Calculated properties

P42/nmc tetragonal ZrO$_{2}$, Al on 6.25% of cation sites, compensating O vacancies on 1.56% of O sites (epitaxially strained to the (001) plane of the polar phase at -3% biaxial strain, in its own lowest-energy orientation, single Zr$_{30}$Al$_{2}$O$_{63}$ SQS) was studied in r2SCAN+rVV10, where its volume per cation site equals 32.72 Å³ and its mean in-plane stress (positive if tensile) equals -7.8 GPa.
The F–O complex ($\mathrm{F_{i}}$–$\mathrm{O_{i}}$) in Si (charge +1, C1 but nearly Cs symmetry, local vibrational mode: the highest of 3, an asymmetric Si-O-Si stretch) was studied in RPBE at r2SCAN's lattice, where its harmonic wavenumber (64-site cell, one k-point) equals 962 cm-1.
Within DFT-HSE06, ZrNiSb (Pnma) (at the r2SCAN equilibrium geometry, lattice constants ordered b < a < c) is found to have a ballistic conductance per area (across the (001) plane) of 0.270 ×10¹⁵ S/m², a ballistic conductance per area (across the (100) plane) of 0.407 ×10¹⁵ S/m², a ballistic conductance per area (across the (010) plane) of 0.320 ×10¹⁵ S/m², a ballistic conductance per area (across the (110) plane) of 0.330 ×10¹⁵ S/m², a ballistic conductance per area (across the (101) plane) of 0.368 ×10¹⁵ S/m² and a ballistic conductance per area (across the (011) plane) of 0.311 ×10¹⁵ S/m².
Within rev-vdW-DF2, CH$_{2}$OH* → HCHO* + H* on the Al-terminated Al$_{3}$Ti(110) surface (remark: not checked against measurements) is found to have a reaction energy (each species adsorbed separately) of -0.39 eV.
Within optB88-vdW//rev-vdW-DF2, the reaction TaF* + H* → Ta* + HF* on N-terminated ε-TaN(10-11) (remark: the same calculation in rev-vdW-DF2 missed its lab check; freeing the products takes more than this barrier; a reactant or product has no intact minimum) is found to have an activation barrier from the separately adsorbed reactants of 3.60 eV.
Within ωB97M-V//ωB97X-D3(BJ), gaseous CHFCl2 (name: dichlorofluoromethane) is found to have a change in the cation's energy on relaxing from the neutral's geometry of -0.53 eV.
Within RPBE//r2SCAN+rVV10, the removal of one surface atom as TiO2(g) on bare TiN(100) following oxygen adsorption, 16.8 × 10¹⁴ cm⁻² O added (lateral cell area of 0.71 nm²) (remark: not checked against measurements; a rebuilt layer, which a real surface needn't reach; an upper bound; the slab may be too thin) is found to have a removal energy (at the easiest site found, with any ligands taken from the surface) of 4.72 eV.
Within G0W0 from r2SCAN + r2SCAN relaxation energies, a substitutional Ru atom in diamond (C) (remark: less sure for a partly filled d or f shell; the host's gap may be too narrow; not converged with the cell's size; not checked against measurements) is found to have a transition level above valence band (+1/0) of 0.54 eV and a transition level above valence band (0/-1) of 5.23 eV.
Within TASK on r2SCAN geometries, 3C-SiC (F-43m) with P on 1.56% of the C sites (7.6×10²⁰ cm⁻³) (periodic array of neutral dopants, at the undoped r2SCAN lattice, no spin-orbit coupling) (remark: the same calculation in HSE06 missed its lab check) is found to have an optical effective mass (undoped host with as many electrons in rigid bands) of 0.322 m_e and a unscreened plasma energy (undoped host with as many electrons in rigid bands) of 1.80 eV.
A surface Al atom (bonded to 4 N, and to Ga of the adsorbate; 1.0 Å below the adsorbate-free surface's top heavy atom) beside reacted GaMe3 (split into CH3Ga (on Al and N) and 2 × CH3 (on Al)) on clean (10$\bar{1}$0) surface of AlN (surface coverage 1.08 nm⁻²) was studied in PBEsol ΔSCF on r2SCAN+rVV10 geometries (remark: its lab check passed, but had no case like this; other products may be lower), where its core-level Al 2p3/2 binding-energy shift (relative to the substrate's own line) equals 0.00 eV.
Within r2SCAN+rVV10, bis(cyclopentadienyl)dimethylhafnium adsorbed on amorphous MoO3 with 4.1 OH per nm² (a model of molybdenum's native oxide) (1.46 nm² cell) (remark: one patch of a glass that a learned potential made) is found to have a shortest distance from the molecule's C to the surface's H of 2.18 Å and a net Bader charge of the adsorbed molecule of 0.10 e.
Within optB88-vdW//rev-vdW-DF2, the reaction Ru(acac)2(CO)2* → Ru(acac)(CO)2* + acac* on Ru(0001) precovered with 1.3 acac per nm² (1.59 nm² cell, acac: acetylacetonate) (remark: the same calculation in rev-vdW-DF2 missed its lab check on clean surfaces' barriers; the barrier may be too high, as the path starts above the reactants' lowest state; any barrier to entering the layer is left out; the saddle is mainly another motion than the bond's breaking) is found to have an energy of the transition state relative to the gas-phase reactant of -1.86 eV.
The reaction RuCpEt(CO)2 → RuC9H10O2* (in which the surface's Si-N bond parts; RuCpEt(CO)2 = dicarbonyl(cyclopentadienyl)(ethyl)ruthenium) at a full inhibitor layer of acetic acid (bound by AcOH + NH2* → C2H3O2* + NH3; 4.3 per nm²), less one molecule per cell, on amorphous Si$_{3}$N$_{4}$ with 4.3×10¹⁴ cm⁻² NH$_{2}$ and 4.3×10¹⁴ cm⁻² NH (1.16 nm² surface unit cell, gas-phase pressure of 10 Pa) was studied in transition-state theory on optB88-vdW//r2SCAN+rVV10 (remark: not checked against measurements; its edge-sharing tetrahedra may be unusually reactive; one patch of a glass that a learned potential made; the product can fall back, so it assumes a further step that takes 1 s; the slab has a lower form; with estimated vibrations), where its log10 of the net rate per site in s⁻¹, ignoring competing reactions (150 °C) equals -9.5, its log10 of the net rate per site in s⁻¹, ignoring competing reactions (250 °C) equals -8.4 and its log10 of the net rate per site in s⁻¹, ignoring competing reactions (350 °C) equals -8.9.
Within r2SCAN + Boltzmann transport with a constant mean free path, Nb$_{3}$B$_{4}$ (Immm) (r2SCAN-optimized geometry with lattice parameters a < b < c) (remark: this method missed its lab check) is found to have an ordinary weak-field Hall coefficient at 295 K (negative if electron-like) (field along a) of -2.55 ×10⁻¹⁰ m³/C, an ordinary weak-field Hall coefficient at 295 K (negative if electron-like) (field along b) of -0.076 ×10⁻¹⁰ m³/C, an ordinary weak-field Hall coefficient at 295 K (negative if electron-like) (field along c) of -1.30 ×10⁻¹⁰ m³/C and an ordinary weak-field Hall coefficient at 295 K (negative if electron-like) (averaged over directions) of -1.31 ×10⁻¹⁰ m³/C.
HCN* → CN* + H* on Ir(211) was studied in optB88-vdW//rev-vdW-DF2 (remark: not checked against measurements), where its reaction energy (each species adsorbed separately) equals -0.24 eV.
Within harmonic transition-state theory on rev-vdW-DF2, the reaction Rh(cod)(Cp)* + O* → Rh(cyclo[CH2CH2CHCHCH2CHCHCH])(Cp)* + OH* on Rh(111) precovered with 7.6 O per nm² (1.57 nm² cell, cod: 1,5-cyclooctadiene) (remark: this method missed its lab check on clean surfaces' barriers; the layer rearranges into a higher form than its reference, and a lower one may exist; the search may have missed a lower arrangement of the layer; may be too fast, as any rise to the separated fragments isn't counted) is found to have a log10 of the forward rate constant in s⁻¹ (200 °C, per site at unit coverages) of 6.1, a log10 of the forward rate constant in s⁻¹ (300 °C, per site at unit coverages) of 7.4 and a log10 of the forward rate constant in s⁻¹ (400 °C, per site at unit coverages) of 8.3.